crystal  symmetry  case  functional  remark  C 1s binding energy shift relative to defect-free bulk in the initial-state approximation (single atom 2.1 Å from the defect centre) [eV]  initial-state C 1s core-level shift (CLS) in binding energy vs. pristine bulk, mean over 3 atoms 2.2 Å from the defect centre [eV]
4H-SiC  P63mc  Ag on Si's site, 4H polytype, charge -3, on the Si site with 4 C at 1.88 to 1.89 Å  DFT (r2SCAN)  such values missed their lab check  -2.16  -2.29